Calculated properties

hcp Au [#194] (uniaxial [11-20] strain of +1%, laterally clamped) was studied in r²SCAN, where its mean distance to the nearest neighbour equals 2.893 Å, its shortest distance from Au to its first shell of neighbours equals 2.893 Å and its longest distance from Au to its first shell of neighbours equals 2.958 Å.